Calculated properties

PET-OMat-S+D3(BJ) (machine-learned potential) gives AlAcLi2Se3S (Cm) a K0 of 55 GPa.

GFN1-xTB (tight binding) gives CdPb4Te5 (R-3m) a V/N of 29.9 Å3/atom.

HSE06 predicts that Co2RuAl3 (P4/mmm) has a ΔHf of -0.59 eV per atom.

PBEsol predicts that silver tetrachloroaluminate (AgAlCl4) (I-4) has a calculated band-gap energy of 3.61 eV.

r2SCAN gives TlK2CsF4 (Cm) a mean nearest-neighbour (NN) distance of cesium for a coordination number of 6 of 2.844 angstrom and a mean nearest-neighbour (NN) distance of potassium for a coordination number of 6 of 2.825 angstrom.

PBEsol+SOC gives Pd5AgV2 (I4/mmm) (remark: not the ground state) a magnetic moment per atom of 0.43 μB per atom.

MACE-MPA-0 (machine-learned potential) gives HfY2P3 (I4/mmm) a K0 of 107 GPa.

r2SCAN predicts that NaLiZrSe3 (C2/m) has an orientationally averaged electronic relative permittivity εr,∞ of 6.995 and a n_avg (long-wavelength limit, mean over directions) of 2.645.

GW (G₀W₀@r2SCAN) gives Ga3InP3As (R3m) (lattice parameters set to InGa3P3Sb values) a calculated band-gap energy of 0.83 eV.

PBEsol predicts that ZrIrCoAl (F-43m) (+2.4% biaxial strain in the (001) plane) has a lowest optical-branch frequency at the BZ center (negative for an imaginary mode) of 150.6 cm-1.

HSE06 predicts that SnZrYC (P-6m2) has a density of electronic states g(E) within roughly 0.2 eV on either side of the Fermi level of 0.278 states/eV per atom.

vdW-DF3-opt2 gives GaB2P3 (P3m1) a V/N of 14.4 Å3/atom.

r2SCAN predicts that KGaC2O6 (R-3) has a lowest optical-branch frequency at the BZ center (negative for an imaginary mode) of 119.7 cm-1, an orientationally averaged electronic relative permittivity εr,∞ of 2.627, a n_avg (long-wavelength limit, mean over directions) of 1.621 and a birefringence n∥ − n⊥ relative to the optic axis of -0.214.

SOGGA predicts that Ga3PdLa (I4mm) has a ΔHf of -0.77 eV per atom.

BLYP gives TiHf3N4 (Pmmm) a ΔHf of -1.67 eV per atom.

SevenNet-l3i5 (machine-learned potential) predicts that SnPb2CaTe4 (P2/m) has a V/N of 34.4 Å3/atom.

M05-2X gives theta-aluminum oxide (-1.5% axial strain along [010] at fixed cross-section) a calculated band-gap energy of 10.38 eV. As measured, unstrained Al2O3 (θ, C2/m) has a band gap of 7.4 eV.

EAM (force field) gives CuAl2-type Ta2Ni (I4/mcm) (-1% biaxial strain in the (100) plane) a strain-induced change in total energy of 1.370 meV/atom and an average in-plane stress (tensile positive) of -1.425 GPa.

HSE06 predicts that GaCuMo4 (I422) (lattice parameters set to Ta4CuGa values) has a calculated band-gap energy of 0.00 eV.

HISS+SOC gives Sc2GeSe4 (R-3m) a calculated band-gap energy of 0.00 eV.

PBEsol predicts that lead sesquioxide (Pb2O3) (P21/c) (+3% axial strain along [100] at fixed cross-section) has a lowest optical-branch frequency at the BZ center (negative for an imaginary mode) of 35.47 cm-1.

PBEsol predicts that NbCuNi6 (Cmmm) has a K0 of 221 GPa.

PBEsol predicts that SnLiP (P63mc) has a ΔHf of -0.17 eV per atom.

r2SCAN predicts that Al3MoTi4 (I4/mmm) has a ΔHf of -0.39 eV per atom.

PET-OMAD-S (machine-learned potential) gives TiSi4C5 (I-4) (remark: without LO-TO splitting) a highest Γ-point phonon frequency of 794 cm-1.

HISS predicts that Mg2BaGe2 (Fmmm) has a density of electronic states g(E) within roughly 0.4 eV on either side of the Fermi level of 0.156 states/eV per atom.

PBEsol gives ZnCdMg2Te2Se2 (Pmm2) a polycrystalline longitudinal elastic wave velocity vl of 3.783 km/s, a transverse elastic wave velocity in the polycrystal of 1.839 km/s and a Debye temperature ΘD from the average sound velocity of 200.9 K.

PBEsol gives HgSnS2 (P3m1) (uniaxially strained by +1% along [11-20]) (remark: doubtful: it relaxed to a cell whose proportions differ from the given one's by over 8%) a lowest optical-branch frequency at the BZ center (negative for an imaginary mode) of 18.99 cm-1.

PBEsol+D3(BJ) predicts that AsNO (Cc) has a calculated band-gap energy of 2.08 eV.

PBEsol gives HgZnO2 (C2/c) ((001) biaxial strain, ε = -3%) a strain-induced change in total energy of 8.409 meV/atom and an average in-plane stress (tensile positive) of -3.373 GPa.

PBEsol gives SnCuYSe2S (Cc) a V/N of 22.3 Å3/atom.

PET-MAD-S 1.6 (machine-learned potential) predicts that VMo2HfC4 (P4/mmm) (remark: without LO-TO splitting) has a highest Γ-point phonon frequency of 709 cm-1.